r2SCAN run on Cu3VS2Te2 (Cmm2) finished: mean electron mass = 1.42 electron masses
r²SCAN+D3(BJ) run on Li2SnF6 (P321) finished: mean electron mass = 0.77 electron masses
PBEsol run on Sr2CaV2O8 (Cm) (remark: doubtful) finished: mean electron mass = 2.15 electron masses
PBEsol run on Sn2PbGe2STe4 (P1) finished: mean electron mass = 0.21 electron masses
BLYP run on SrZrO3 (Pnma) finished: mean electron mass = 0.70 electron masses
SCAN run on ordered Cs0.5Rb0.5ICl6 (R-3m) (remark: doubtful) finished: mean electron mass = 0.71 electron masses
r2SCAN run on MgAl2SnO6 (R3) finished: mean electron mass = 0.40 electron masses
PBEsol run on CdZn4S2Se3 (R3m) finished: mean electron mass = 0.11 electron masses
r²SCAN+D3(BJ)-ATM run on ZrGeSeTe3 (Cmc2_1), 2D form, 2-layer slab finished: mean electron mass = 0.49 electron masses
r²SCAN+D3(BJ) run on Ba3SiS2O3 (R3m) (remark: doubtful) finished: mean electron mass = 1.20 electron masses
PBEsol run on Cs6TeSO8F2 (F-43m) finished: mean electron mass = 0.96 electron masses
r2SCAN run on Cs2AgAuF6 (I4/mmm) finished: mean electron mass = 0.63 electron masses